Calculated properties

HSE06 on r²SCAN geometries gives an O atom (bonded to 2 In and 1 Ga; 3.83 Å from the defect) at an O vacancy holding one H (charge +1; as H on metal; the missing O was bonded to 2 In and 1 Zn; nearest metals In at 2.0 Å, In at 2.2 Å, Zn at 2.6 Å, Ga at 3.4 Å and Ga at 3.6 Å) in InGaZnO₄ in the amorphous phase (remark: such values missed their lab check; a learned potential made the glass; includes a lasting rearrangement of the glass) a C_Q (e²qQ/h) of ¹⁷O of 3.57 MHz.